Calculated properties

Q: What does GGA-PBEsol give for the (112̄0) surface plane of In₃AsSb₂ [P3m1, trigonal] (6.8-Å-thick slab)?
A: The E_vac − E_CBM is 4.50 eV.

Q: What does GGA-PBEsol give for the (110) surface of CoAgAl2 [P4/mmm] (6.0 Å film)?
A: The N(E) within ~0.2 eV of EF is 0.714 states/eV per atom.

Q: What does GGA-PBEsol give for ScInN2 [P4/mmm]?
A: The volume is 11.9 Å^3/atom.

Q: What does rigid-ion Morse (force field) give for Mg₅Zn₂O₇ [C2/m, monoclinic]?
A: The modulus of rigidity (Hill average) is 104.1 GPa and the isotropic Young's modulus in the Voigt–Reuss–Hill (VRH) scheme is 260.4 GPa.

Q: What does PET-MAD-S 1.6+D3(BJ) (machine-learned potential) give for Sc5Al3N8 [Cmm2]?
A: The heat of formation is -1.95 eV per atom.

Task: estimate the GGA-PBE result for Ga2AlBP4 [Pm].
Answer: mixing energy relative to GaBP₂ and GaAlP₂ in the Pmc21 structure 64.18 meV/atom

Q: What does rVV10 give for a neutral vacant S site in ordered MoS₀.₅Te₁.₅ [P3m1, trigonal] (24-atom simulation cell, with respect to the elemental phases)?
A: The E_form is 3.48 eV.

Task: estimate the GGA-PBE result for Sn3GeO8 [Cmmm].
Answer: a-axis length 6.677 Å, lattice parameter b 6.706 Å and lattice constant c 6.313 Å

Task: estimate the PBEsol+D3(BJ) result for the (100) surface plane of Cd₃SSeTe [Imm2, orthorhombic] (8.9-Å-thick slab).
Answer: E_vac − E_CBM 4.34 eV

Q: What does GGA-PBEsol give for InGaAsSb [P3m1, trigonal]?
A: The volume is 28.5 Å^3/atom.

Q: What does GGA-PBE give for a neutral Ti vacancy (site 3 of 3) in TlTi5Se8 [C2/m] (28-atom cell)?
A: The N(E) within ~0.4 eV of EF is 0.592 states/eV per atom.

Q: What does PET-MAD-S 1.6 (machine-learned potential) give for CdHgSSe [P3m1, trigonal]?
A: The c44 is 12.22 GPa, the VRH Poisson's ratio is 0.372, the longitudinal sound velocity vl (polycrystalline) is 3.347 km/s, the polycrystalline transverse sound velocity is 1.512 km/s and the Debye characteristic temperature from elastic data is 168.2 K.

Task: estimate the LDA result for a nanosheet of TaWS₄ [Cm, monoclinic] (2 layers thick).
Answer: work function φ 6.15 eV

Q: What does r²SCAN give for K4BrCl3 [Pm-3m]?
A: The total (electronic + ionic) dielectric constant is 5.0.

Task: estimate the GGA-PBEsol result for neutral antisite As on the P sublattice (site 2 of 2) in Ga₃P₂As [P3m1, trigonal] (supercell of 24 atoms).
Answer: average outward breathing displacement of the defect's nearest neighbours 0.058 Å and largest host-atom relaxation distance 0.080 Å

Task: estimate the MACE-MPA-0 (machine-learned potential) result for a neutral O vacancy (next to 2 Ti) in BaTiO3 [Pm] (30-atom cell, from the pure elements).
Answer: E_form 5.10 eV

Task: estimate the PBE+D3(BJ) result for In₂GaSe₂S [Cm, monoclinic].
Answer: volume 26.7 Å^3/atom

Q: What does PBE0@PBE give for the (112̄0) surface plane of bismuth antimonide [R3m, rhombohedral] (6.7-Å-thick slab)?
A: The calculated Eg^dir is 1.477 eV.

Task: estimate the rev-vdW-DF2 result for the (110) surface plane of diamond cubic elemental silicon (5.8 Å thick hydrogen-passivated film).
Answer: valence band maximum below the vacuum level 5.04 eV

Q: What does GGA-PBE give for the (11-20) surface of wurtzite InN [P63mc] (3.5 Å film) (remark: doubtful: it includes the strain energy of another functional's geometry)?
A: The E_surf is 1.13 J m-2.

Q: What does GGA-PBE give for Cd on the Al site in In₂AlSb₃ [I4̄m2, tetragonal] (sublattice concentration 1/5) (remark: doubtful)?
A: The ΔE_sub is 0.41 eV.

Q: What does GGA-PBE give for the (010) surface plane of diaspore-type HGaO₂ (7.4-Å-thick slab)?
A: The valence band maximum below the vacuum level is 6.64 eV.

Q: What does optB88-vdW give for a neutral vacant Se site in orthorhombic palladium diselenide (supercell of 24 atoms) (remark: doubtful: the average over energy may be far from the value at the Fermi level itself, and can even change the other way)?
A: The N(E) within ~0.4 eV of EF is 0.623 states/eV per atom.

Task: estimate the rev-vdW-DF2 result for Ge substituting for As in RhAsI [P3m1] (1 in 9) (remark: doubtful: it includes the strain energy of another functional's geometry).
Answer: ΔE_sub 0.19 eV